Simulation summary

The (10-10) surface of MgZnO2 (R-3m) (3.5 Å film) was studied in PBEsol, where its surface energy equals 1.6 J/m2.
The (010) facet of orthorhombic ordered Si0.5Ge0.5 (#44) (3.9-Å-thick slab passivated with hydrogen) was studied in PBEsol, where its distance between the film's outermost nuclei other than H equals 1.928 Å and its shortest distance between two atoms other than H equals 2.358 Å.
Within LDA, orthorhombic Ag2CuSn (#25) (remark: doubtful: it includes the strain energy of another functional's geometry) is found to have a formation energy of 0.1 eV/atom.
VWN2 (P-6m2) was studied in PBE, where its lowest optical phonon at the zone centre (negative if imaginary) equals 202.3 cm⁻¹.
Within r2SCAN, the (10-11) surface of ilmenite-type NaNbO3 (R-3) (8.9 Å film) (remark: doubtful: it includes the strain energy of another functional's geometry) is found to have a surface energy of 0.7 J/m2.
Experiment gives Cu2ZnSnS4 (I-4) a = 5.436 Å (tetragonal). tetragonal CZTS (Cu2ZnSnS4) (#82) was studied in r2SCAN, where its lattice constant a equals 5.413 Å and its lattice constant c equals 10.82 Å.
Within PBE+D3(BJ), a sheet of Bi2Sb2Se3Te3 (Cm) (2 layers) (remark: doubtful) is found to have an ionization potential of 5.4 eV.
Within PBEsol, the (0001) facet of beta-tin nitride (t_film = 3.4 Å) is found to have a mean distance to the nearest neighbour of 2.016 Å, a distance between the film's outermost nuclei of 3.012 Å and a shortest distance between two atoms of 2.003 Å.
The (11-20) surface of SrAlGe (P-6m2) (10.7 Å film) was studied in r2SCAN, where its work function equals 3.7 eV.
Within PET-OMat-S (machine-learned potential), monoclinic Ag3Zn (#12) is found to have a formation energy of 0.0 eV/atom.
Within PBEsol, a neutral missing O atom (v_O) (next to 3 Al and 1 Mg) in cubic MgCuAl4O8 (#216) (28-atom supercell) (remark: doubtful: the average over energy may be far from the value at the Fermi level itself, and can even change the other way) is found to have a density of states within about 0.4 eV of the Fermi level of 0.255 states/eV per atom.
Within LDA, monoclinic Be6Te5Se (#8) is found to have a volume of 21 Å³/atom.
Within mBJ, a Cl-on-O substitution (Cl_O) (site 3 of 8) in monoclinic ordered Sn0.5Si0.5O2 (#4) (on 1 of 16 sublattice sites) (remark: doubtful) is found to have a net spin moment of the cell of 1 μB.
orthorhombic Pb3S2Se (#71) was studied in PBEsol, where its shear modulus (Hill average) equals 31.52 GPa, its Young's modulus (Hill average) equals 80.01 GPa, its Poisson's ratio (Hill average) equals 0.269, its longitudinal speed of sound in a polycrystal equals 3.542 km/s and its transverse speed of sound in a polycrystal equals 1.991 km/s.
Within r2SCAN, a neutral P vacancy in Hf2Nb2C2PN (I4/mmm) (32-atom cell) is found to have a mean outward shift of the defect site's first shell of neighbours of -0.109 Å and a largest shift of a host atom of 0.133 Å.
A neutral N interstitial in TaNb3N4 (Pmm2) (32-atom cell, from the pure elements) was studied in LDA, where its formation energy equals 4.0 eV.